Computed values

In (space group No. 139) / LDA / DOS within ~0.2 eV of EF: 0.430 states/eV per atom / mean Fermi speed: 15.42 10⁵ m/s / stiffness matrix element C11: 57.80 GPa / stiffness matrix element C12: 43.67 GPa / stiffness matrix element C13: 47.53 GPa / stiffness matrix element C33: 52.95 GPa [experiment: C11 44.5 GPa (single crystal, 293 K), C12 39.5 GPa (single crystal, 293 K), C13 40.5 GPa (single crystal, 293 K), C33 44.9 GPa (tetragonal, single crystal)]
C4 Hf1 Ta3 (space group No. 12) / PBE / theoretical E_gap: 0.00 eV